Compound; Functional; Formation energy [eV/atom]
L10 PtHg; revTPSS; -0.07